Calculated properties

| crystal | case | method | remark | result |
|---|---|---|---|---|
| noncrystalline SiO2 surface with 4.1 OH per 100 Å² | etch step (*O)Si(OH)3 + HCOOH(g) → *OH + Si(OCHO)(OH)3(g) (HCOOH breaking the last Si-O back bond; once the site has reacted with 2 H2O), Si site with initial Si-O bond lengths of 1.61, 1.61, 1.63 and 1.65 Å, cleavage of the 1.63 Å bond, 1.45 nm² surface cell | r²SCAN+rVV10 | one patch of a glass that a learned potential made; one site of one small amorphous model; the surface is metastable, as it has a lower form | zero-point correction to the activation barrier (from the adsorbed state) -0.05 eV; zero-point correction to the transition-state energy (relative to the separated reactants) 0.02 eV; zero-point correction to the adsorption energy before reaction 0.07 eV; zero-point correction to the reaction energy (from the separated reactants to the separated products) -0.04 eV |
| otherwise clean Si(001)-2×1, with its top layer of Ge | reaction AsH* → As* + H* (decomposition of an adsorbed fragment; the group's H moves to a surface Ge atom that is two bonds from its site) bridging the two atoms of one dimer (Ge and Ge), slab area 2.36 nm² per cell | r²SCAN+rVV10 | - | zero-point correction to the activation barrier -0.07 eV; zero-point correction to the reaction energy 0.00 eV |
| otherwise H-covered Si(110) | reaction Cl* + H* → HCl(g) (recombinative desorption) at two top atoms that surface each other across a trough (Si-Cl and Si-H), 1.25 nm² cell | r²SCAN+rVV10 | - | zero-point correction to the activation barrier -0.13 eV; zero-point correction to the reaction energy (to the separated products) -0.08 eV |
| otherwise clean silicon(001)-2×1 with one carbon atom bonded to the first atom as its dimer partner | reaction H* + H* → H2(g) (recombinative desorption) at neighbouring atoms of two dimers in one row (Si-H and Si-H), periodic surface cell, 2.36 nm² | r²SCAN+rVV10 | - | zero-point correction to the activation barrier -0.12 eV; zero-point correction to the reaction energy (to the separated products) -0.15 eV |
| bare Mo(110) | reaction Et* + H* → C2H6 (ligand's removal by adsorbed hydrogen; following C2H6 → Et* + H*), 1.12 nm² cell | r²SCAN+rVV10 | - | zero-point correction to the activation barrier 0.00 eV; zero-point correction to the reaction energy (to the separated products) 0.16 eV |
| NiAl(110) with 1.1 Br per nm² on the terrace | etch step *NiBr + *Br → NiBr2(g) (the Ni is an adatom, and takes Br from the terrace), 0.92 nm^2 surface supercell | r²SCAN+rVV10 | - | zero-point correction to the activation barrier -0.01 eV |
| Ti(0001) with a terrace F density of 0.8 per nm² | etch step *TiF + *F → TiF2(g) (the Ti is an adatom, and takes F from the terrace), 1.19 nm^2 surface supercell | r²SCAN+rVV10 | r2SCAN+rVV10's magnetism here may be an artefact | zero-point correction to the activation barrier -0.02 eV |
| clean Ge(001) 2×1 | reaction SiHCl3(g) → SiCl3* + H* (dissociative adsorption) at neighbouring atoms of two dimers in one row (bare Ge and bare Ge), periodic surface cell, 2.56 nm² | r²SCAN+rVV10 | - | zero-point correction to the activation barrier (from the adsorbed state) -0.06 eV; zero-point correction to the transition-state energy (relative to the separated reactants) -0.06 eV; zero-point correction to the adsorption energy before reaction 0.01 eV; zero-point correction to the reaction energy (from the separated reactants to the product) -0.01 eV |
| hydroxylated β-Ga2O3(010) with 5.8 terminal and 5.8 bridging OH/nm² | reaction O-H* + SnMe(NMe2)3 → O-SnMe(NMe2)2* + HNMe2 (first ligand exchange), periodic surface cell, 1.37 nm² | r²SCAN+rVV10 | - | zero-point correction to the activation barrier (from the adsorbed state) -0.06 eV; zero-point correction to the transition-state energy (relative to the separated reactants) -0.05 eV; zero-point correction to the adsorption energy before reaction 0.00 eV; zero-point correction to the reaction energy (from the separated reactants to the separated products) 0.03 eV |
| fluorinated wz-ZnO(10-10), 11.9 F nm⁻² | ligand transfer F* + SnCl4 → Cl* + SnFCl3, which hands Cl to a top Zn atom (originally bonded to 4 F and 1 O), 1.34 nm^2 surface supercell | r²SCAN+rVV10 | the surface is metastable, as it has a lower form | zero-point correction to the activation barrier (from the adsorbed state) 0.00 eV; zero-point correction to the transition-state energy (relative to the separated reactants) 0.02 eV; zero-point correction to the adsorption energy before reaction 0.03 eV; zero-point correction to the reaction energy (from the separated reactants to the separated products) 0.00 eV |
| TiO2 (rutile, P4₂/mnm, clean (110) surface) | ligand transfer O* + SOCl2 → O-SOCl* + Cl*, which hands Cl to a top Ti atom (originally bonded to 5 O), 1.15 nm^2 surface supercell | r²SCAN+rVV10 | sensitive to the slab's thickness | zero-point correction to the activation barrier (from the adsorbed state) -0.02 eV; zero-point correction to the transition-state energy (relative to the separated reactants) 0.01 eV; zero-point correction to the adsorption energy before reaction 0.03 eV; zero-point correction to the reaction energy (from the separated reactants to the product) 0.05 eV |
| β-Si3N4(0001) with 6.0 surface NH2 and 6.0 surface NH species per square nanometre | reaction N-SiH3* + NH3 → N-SiH2(NH2)* + H2 (co-reactant's ligand exchange; following N-H* + SiH3(NiPr2) → N-SiH3* + HNiPr2; the grafted Si is bonded to one NH of the surface), periodic surface cell, 1.50 nm² | r²SCAN+rVV10 | - | zero-point correction to the activation barrier (from the adsorbed state) 0.06 eV; zero-point correction to the transition-state energy (relative to the separated reactants) 0.11 eV; zero-point correction to the adsorption energy before reaction 0.06 eV; zero-point correction to the reaction energy (from the separated reactants to the separated products) -0.14 eV |